Simulation summary

Task: estimate the HISS result for the H-decorated Si dangling-bond defect (two Si-Si back bonds, one Si-O back bond) close to the Si(001)-Al2O3 interface (0.6 Å into the Si from interface 1, the upper (001) face of Si against Al2O3) (remark: one site in one model; shallow levels aren't counted; a lower structure may be missing).
Answer: thermodynamically stable charge state across the entire band gap of Si 0.00 e

Task: estimate the DFT-HSE06 result for a Si dangling bond (backed by three O) with added H near the interface of SiO2 on Si(001) (model 4) (3.3 Å into the amorphous SiO2 from interface 1) (remark: one site in one model; shallow levels aren't counted; a lower structure may be missing).
Answer: thermodynamically stable charge state across the entire band gap of Si 0.00 e